Task: estimate the WC result for Fe₅Co₃PtNi intermetallic in #99.
Answer: average DOS within approximately ±0.2 eV of the Fermi level 0.856 states/eV per atom, spin polarization near the Fermi level -58.74 % and maximum local spin moment 2.708 μ_B